Simulation summary

We ran DFT (PBEsol) on a tetragonal Ag4Zn5Al(110) slab (space group P4/mmm, No. 123) (7.9-Å-thick slab) and found that its specific surface energy is 1.14 J/m2.
We ran hybrid DFT (HSE06) on an orthorhombic HfTaW2Si2(110) slab (space group Fmm2, No. 42) (4.4-Å-thick slab) (remark: doubtful: it includes the strain energy of another functional's geometry) and found that its specific surface energy is 2.27 J/m2.
We ran MACE-MPA-0 (machine-learned potential) on a tetragonal AcOBr(101) slab (space group P4/nmm, No. 129) (11.1-Å-thick slab) and found that its specific surface energy is 0.73 J/m2.
We ran PET-MAD-S 1.6 (machine-learned potential) on the (11-20) surface of ScTaN2 (space group P63/mmc) (7.6 Å film) and found that its specific surface energy is 3.10 J/m2.
We ran DFT (PBEsol) on an orthorhombic SrCaAuZn(010) slab (space group Amm2, No. 38) (8.6-Å-thick slab) and found that its specific surface energy is 0.69 J/m2.
We ran r2SCAN+SOC on a tetragonal ScPd2In7(100) slab (space group I4/mmm, No. 139) (9.0-Å-thick slab) (remark: doubtful: it includes the strain energy of another functional's geometry) and found that its specific surface energy is 0.87 J/m2.
When a beta-LiSn(001) slab (10.7-Å-thick slab) is calculated with hybrid DFT (HSE06) (remark: doubtful: it includes the strain energy of another functional's geometry), the specific surface energy is 0.69 J/m2.
We ran DFT (PBEsol) on a tetragonal Y5Pd4In(101) slab (space group P4/mmm, No. 123) (13.7-Å-thick slab) and found that its specific surface energy is 1.49 J/m2.
When a tetragonal Hf2TaNi(110) slab (space group P4/mmm, No. 123) (11.0-Å-thick slab) is calculated with DFT (LDA) (remark: doubtful: it includes the strain energy of another functional's geometry), the specific surface energy is 2.38 J/m2.
When a rhombohedral InBiTe2(11-20) slab (space group R3m, No. 160) (11.0-Å-thick slab) is calculated with DFT (LDA) (remark: doubtful: it includes the strain energy of another functional's geometry), the specific surface energy is 0.44 J/m2.
We ran EAM (force field) on the (100) surface of ZrPd5Ag2 (space group I4/mmm) (4.0 Å film) and found that its specific surface energy is 1.53 J/m2.
We ran BLYP on a cubic Pd2Ni6N(111) slab (space group Fm-3m, No. 225) (16.9-Å-thick slab) (remark: doubtful: it includes the strain energy of another functional's geometry) and found that its specific surface energy is 1.32 J/m2.
We ran r2SCAN+SOC on the (11-20) surface of LaAg2Zn (space group R-3m) (11.4 Å film) (remark: doubtful: it includes the strain energy of another functional's geometry) and found that its specific surface energy is 0.98 J/m2.
We ran hybrid DFT (HSE06) on a tetragonal CaY5Ru4(101) slab (space group P4/mmm, No. 123) (10.0-Å-thick slab) (remark: doubtful: it includes the strain energy of another functional's geometry) and found that its specific surface energy is 1.68 J/m2.
When an orthorhombic Rh2Sb(100) slab (space group Pnma, No. 62) (11.4-Å-thick slab) is calculated with r2SCAN+D3(BJ)-ATM, the specific surface energy is 1.54 J/m2.
When a cubic TlCl(001) slab (space group Fm-3m, No. 225) (12.7-Å-thick slab) is calculated with LAK (remark: doubtful: it includes the strain energy of another functional's geometry), the specific surface energy is 0.12 J/m2.
We ran TM on a hexagonal KYO2(11-20) slab (space group P63/mmc, No. 194) (3.4-Å-thick slab) (remark: doubtful: it includes the strain energy of another functional's geometry) and found that its specific surface energy is 1.03 J/m2.
We ran DFT (LDA) on the (110) surface of AuNiSb (space group F-43m) (8.5 Å film) (remark: doubtful: it includes the strain energy of another functional's geometry) and found that its specific surface energy is 1.16 J/m2.
When the (11-20) surface of TiNiAl2 (space group P3m1) (8.4 Å film) is calculated with vdW-DF-cx (remark: doubtful: it includes the strain energy of another functional's geometry), the specific surface energy is 1.66 J/m2.
When a rhombohedral Au2Ni3Sn2(10-11) slab (space group R-3m, No. 166) (11.0-Å-thick slab) is calculated with DFT (r2SCAN), the specific surface energy is 1.24 J/m2.
We ran EAM (force field) on the (10-10) surface of MoNi3 (space group P63/mmc) (13.0 Å film) and found that its specific surface energy is 1.69 J/m2.
When a hexagonal LaC8(10-11) slab (space group P6/mmm, No. 191) (9.5-Å-thick slab) is calculated with r2SCAN+D3(BJ), the specific surface energy is 1.69 J/m2.
We ran hybrid DFT (HSE06) on the (10-10) surface of LiCl (space group P63/mmc) (12.3 Å film) and found that its specific surface energy is 0.25 J/m2.
We ran r2SCAN+D3(BJ)-ATM on the (010) surface of InAl2P2Sb (space group Imm2) (12.4 Å film) and found that its specific surface energy is 0.83 J/m2.
We ran DFT (r2SCAN) on an orthorhombic Mg2CdS3(010) slab (space group Fdd2, No. 43) (6.0-Å-thick slab) and found that its specific surface energy is 0.61 J/m2.
We ran MEAM (force field) on a monoclinic Co5NiAl6(100) slab (space group P2/m, No. 10) (6.0-Å-thick slab) and found that its specific surface energy is 1.71 J/m2.
We ran DFT (PBEsol) on a hexagonal MgCu3Zn2(10-10) slab (space group P63/mmc, No. 194) (7.2-Å-thick slab) and found that its specific surface energy is 1.59 J/m2.
We ran hybrid DFT (HSE06) on an orthorhombic Ba5SSe4(100) slab (space group Immm, No. 71) (4.6-Å-thick slab) and found that its specific surface energy is 0.46 J/m2.
When the (010) surface of CsK2Cl3 (space group Immm) (13.1 Å film) is calculated with PET-MAD-S 1.6 (machine-learned potential), the specific surface energy is 0.11 J/m2.
When the (10-11) surface of Au3AgSn3 (space group R-3) (12.9 Å film) is calculated with DFT (PBEsol), the specific surface energy is 0.62 J/m2.
We ran SCAN+rVV10 on a monoclinic Ti2Ru3Ni2Al3(110) slab (space group C2/m, No. 12) (8.0-Å-thick slab) (remark: doubtful: it includes the strain energy of another functional's geometry) and found that its specific surface energy is 2.81 J/m2.
We ran DFT (PBEsol) on the (100) surface of CaPdNiP2 (space group I-4m2) (4.0 Å film) and found that its specific surface energy is 1.11 J/m2.